Q: What does DFT (r2SCAN) give for the (001) facet of Ba2 Nb1 O4 (#139) (film 13.2 angstroms in thickness)?
A: The WF is 2.29 eV.

Task: estimate the r2SCAN+rVV10 result for the (10-10) facet of Mg1 Rh2 (#194) (film 4.4 angstroms in thickness).
Answer: WF 4.20 eV

Task: estimate the vdW-DF-C09 result for the (10-10) facet of Sc1 Zn2 (#194) (film 4.5 angstroms in thickness).
Answer: WF 2.60 eV

Task: estimate the hybrid DFT (HSE06) result for the (11-20) facet of Au1 Ga1 N2 Zr4 (#187) (film 8.1 angstroms in thickness).
Answer: WF 3.06 eV

Task: estimate the MGGAC result for a (10-11) film of Ti3In2 (about 8 Å thick ({411} on the underlying cubic axes), with Al for the outermost In) (remark: doubtful).
Answer: WF 4.24 eV

Q: What does DFT-PBEsol give for the (11-20) facet of Au2 Sr1 Y1 Zn2 (#164) (film 6.8 angstroms in thickness)?
A: The WF is 3.38 eV.

Q: What does DFT-PBEsol give for the (11-20) facet of Mo3 Ru4 W1 (#187) (film 6.9 angstroms in thickness)?
A: The WF is 4.25 eV.

Q: What does DFT (r2SCAN) give for the (110) facet of Ag1 Hf1 Zr2 (#123) (film 11.1 angstroms in thickness)?
A: The WF is 3.82 eV.